Computed values

gas-phase reaction Ga(CH$_{3}$)$_{3}$ + H$_{2}$O$_{2}$ → Ga(CH$_{3}$)$_{2}$(OOH) + CH$_{4}$ | PBE0-D3(BJ)//ωB97X-D3(BJ) | Δ$_{r}$H(298 K): -89.7 kJ mol⁻¹
gas-phase reaction Al(Me-amd)(C2H5)2 → Al(Me-amd) + CH3CH2CH2CH3, Me-amd: N,N'-dimethylacetamidinate | PBE0-D3(BJ) (remark: not checked against measurements) | Δ$_{r}$H(298 K): 151.3 kJ mol⁻¹ | Δ$_{r}$S(298 K, 1 bar): 164 J/(mol K)
gas-phase reaction CH3C(CH2)NCH2 → CH2CCH2 + CH2NH | optB88-vdW//PBE0-D3(BJ) (remark: not checked against measurements) | Δ$_{r}$H(298 K): 138.6 kJ mol⁻¹
gas-phase reaction Si(OCH3)3(CH2CH2CH3) + Si(OH)2(OSiH3)2 → Si(OCH3)2(CH2CH2CH3)(OSi(OH)(OSiH3)2) + CH3OH, second reactant: a molecular model of a geminal silanol; surface modeled: silica | ωB97M-V//ωB97X-D3(BJ) (remark: not checked against measurements) | Δ$_{r}$H(298 K): -36.2 kJ mol⁻¹ | Gibbs free energy of reaction at 100 °C and 1 bar: -16.5 kJ mol⁻¹ | Gibbs free energy of reaction at 200 °C and 1 bar: -11.6 kJ mol⁻¹ | Gibbs free energy of reaction at 300 °C and 1 bar: -6.6 kJ mol⁻¹ | Gibbs free energy of reaction at 400 °C and 1 bar: -1.7 kJ mol⁻¹
ligand redistribution Sn(CH$_{3}$)$_{4}$(g) + AlH$_{3}$(g) → SnH(CH$_{3}$)$_{3}$(g) + AlH$_{2}$(CH$_{3}$)(g) | PW6B95-D3(BJ)//ωB97X-D3(BJ) (remark: not checked against measurements) | Δ$_{r}$H(298 K): -20.7 kJ mol⁻¹
the gas-phase reaction SiH2(NMe2)2 + HF → SiHF(NMe2)2 + H2 | ωB97M(2)//PBE0-D3(BJ) | ΔH$_{rxn}$ at 298 K: -150.6 kJ mol⁻¹
the gas-phase reaction Al(CH3CH(CH2)CH3)2(dmap) → Al(CH3NCH2CH(CH3)O)(CH3CH(CH2)CH3)2 + CH3, dmap: 1-dimethylamino-2-propoxide | PBE0-D3(BJ) (remark: not checked against measurements) | Δ$_{r}$H(298 K): 307.4 kJ mol⁻¹ | Δ$_{r}$S(298 K, 1 bar): 192 J/(mol K)
the gas-phase reaction Mo(OiPr)6 → Mo(OH)(OiPr)5 + propene | ωB97M-V//PBE0-D3(BJ) (remark: not checked against measurements) | ΔH$_{rxn}$ at 298 K: 75.0 kJ mol⁻¹ | reaction Gibbs free energy at 298 K and 1 bar: 18 kJ mol⁻¹ | reaction Gibbs free energy at 500 K and 1 bar: -23 kJ mol⁻¹ | reaction Gibbs free energy at 700 K and 1 bar: -64 kJ mol⁻¹